Simulation summary

Compound, Space group, Method, CIELAB lightness L*, a*, b*, CIELAB chroma C*
Y₃Se₂S₂, No. 12, r²SCAN+rVV10, 41, -2, -13, 13